First-principles data

formula	system	functional	remark	¹⁷O quadrupolar coupling constant C_Q [MHz]
amorphous InGaZnO4	O atom (bonded to 2 In and 1 Ga at 1.84 to 2.17 Å), defect-free, quenched sample 4	HSE06 on r²SCAN geometries	such values missed their lab check; a learned potential made the glass	5.66